Q: What does DFT (r2SCAN) give for Sr2Cu4SnGe3 (P-4m2)?
A: The electrons per atom (filled shells, Ge 4s) is 1.6, the band centre from the Fermi level (filled shells, Ge 4s) is -8.47 eV, the electrons per atom (filled shells, Ge 4p) is 3.5 and the band centre from the Fermi level (filled shells, Ge 4p) is -2.70 eV.

Q: What does DFT (r2SCAN) give for AgBi3O6 (P2/m)?
A: The elastic constant (C46) is -1.6 GPa.

Q: What does r²SCAN + spin-orbit coupling give for monoclinic InRb2Br3 (#15)?
A: The valence spin splitting is 0.00 meV, the valence spin splitting coefficient α is 0.00 eV Å, the conduction spin splitting is 0.00 meV and the conduction spin splitting coefficient α is 0.00 eV Å.

Q: What does DFT (r2SCAN) give for orthorhombic Pd5La3Ge (#74)?
A: The volume is 21 Å³ per atom.

Q: What does DFT (r2SCAN) give for hexagonal AgCuSr (#187)?
A: The computed band gap is 0.0 eV.

Q: What does DFT (r2SCAN) give for orthorhombic SnYGe (#63)?
A: The mean Bader basin volume (Y) is 16.6 Å³, the mean Bader basin volume (Sn) is 28.6 Å³ and the mean Bader basin volume (Ge) is 26.5 Å³.

Q: What does DFT (r2SCAN) give for Sc2AgAu3 (P4mm)?
A: The field gradient Vzz (Ag) is -4.33 ×10²¹ V/m² and the field gradient's asymmetry (Ag) is 0.00.

Task: estimate the r²SCAN+U+rVV10 result for monoclinic CrBiKCl6 (#15).
Answer: formation energy -1.5 eV per atom